First-principles data

With r2SCAN+rVV10 with HSE06 band edges, we obtain for a cubic silicon(111)/tetragonal yttrium phosphate (100) heterostructure a valence offset (film less substrate) of 4.30 eV and a conduction offset (film less substrate) of -2.46 eV.

Calculations on the interface of AlAsP (P fraction 0.25) with aluminum arsenide on a (001) GaAs substrate with HSE06 + spin-orbit coupling yield an electron barrier from the first layer into the second of 0.121 eV, a hole barrier from the first layer into the second of -0.0903 eV, a calculated first layer's gap of 1.94 eV and a calculated second layer's gap of 1.97 eV.